compound, symmetry, theory, volume [Å^3/atom]
SrCaBi2O6, No. 146, r2SCAN meta-GGA, 15.2
Cu2CoIrS4, Pm, DFT-LDA, 16.3